Simulation summary

crystal, symmetry, functional, result
ZrNbAl4, No. 191, HSE06, calculated energy band gap 0.00 eV
CrIr5, Cmmm, PBEsol, average volume per atom 13.6 Å³ per atom
ZnGa4As4S, No. 160, SCAN0, calculated energy band gap 2.24 eV
Rb2CdO2, I4/mmm, HSE06, calculated energy band gap 2.92 eV